DFT results

formula  space group  theory  BEEF-vdW ensemble uncertainty in the C adsorption energy [eV]  BEEF-vdW ensemble standard deviation of the CH3 adsorption energy [eV]  Bayesian error estimate (BEEF-vdW) for the difference in carbon and CH3 adsorption energies [eV]
tetragonal Cu2PdGa(111) surface  #123  the study of adsorption in BEEF-vdW (on RPBE's structures)  0.38  0.13  0.38